Simulation summary

r2SCAN meta-GGA predicts that trigonal Hf3Mn2Ir (#164) (element: H) has an average binding energy per inserted H atom of 0.29 eV.
r2SCAN meta-GGA gives rhombohedral Hf5Mn3Ir2 (#166) (element: H) an average binding energy per inserted H atom of 0.48 eV.